Simulation summary

We ran r2SCAN-D4/SMD//B3LYP-D4 on the aqueous cleavage of the Si-O bond of Si(OSiH3)F2-OSiH3 (a cluster model of SiO2) by HCl (3 further explicit waters, etchant at 1 mol/L, its parts already together, associative path) (remark: this method missed its lab check) and found that its complexation free energy at 25 °C (reactant complex minus separated reactants) is 23.1 kJ/mol, its relative Gibbs energy of TS1 (Si-O formation, 25 °C, separated reactants taken as zero) is 61.9 kJ/mol, its free-energy difference at 25 °C (first intermediate, an adduct, minus separated reactants) is 52.9 kJ/mol, its ΔG(separated reactants → TS2) for Si–Cl bond formation with transfer of H at 25 °C is 90.6 kJ/mol, its ΔG(IM2) relative to isolated reactants (adduct, T = 25 °C) is 85.2 kJ/mol and its ΔG(separated reactants → Si-O cleavage TS3) at 25 °C is 99.6 kJ/mol.
We ran r2SCAN-D4/SMD//B3LYP-D4 on Si–O bond cleavage in Si(OSiH3)(OH)2-OSiH3 (a cluster model of SiO2) by H3PO4 in aqueous solution (3 further explicit waters, etchant at 1 mol/L, associative path) (remark: this method missed its lab check) and found that its complexation free energy at 25 °C (reactant complex minus separated reactants) is 12.5 kJ/mol, its free-energy difference at 25 °C (first intermediate, an adduct, minus separated reactants) is 44.7 kJ/mol, its relative free energy of the second transition structure (H transfer) at 25 °C, with the sum of the isolated reactants set to zero is 57.6 kJ/mol, its ΔG(IM2) relative to isolated reactants (adduct, T = 25 °C) is 61.3 kJ/mol and its ΔGPC relative to isolated reactants (T = 25 °C) is 19.3 kJ/mol.